First-principles data

4H-SiC in P6_3mc, Mg substituting for Si neighboring the H interstitial, Si_k site, net magnetic moment 1 μB when the charge is 0 and 0 μB when it is -1 | DD-r2SCAN | acceptor level (−1/0) above Ev 0.81 eV | acceptor level (−1/0) below Ec 2.70 eV
monoclinic HfO2 in P2_1/c, C substituting for O neighboring Sr substituting for Hf, most stable geometry for each charge state | DD-r2SCAN (remark: the pair may not be bound; its two charges lie on unlike sites or axes; not checked against measurements) | triple acceptor level (−3/−2) above Ev 4.34 eV | pressure coefficient of the energy separation from the VBM up to the (-2/-3) level 38 meV/GPa | pressure dependence of the (-2/-3) level depth below EC, d(EC − ET)/dP -30 meV/GPa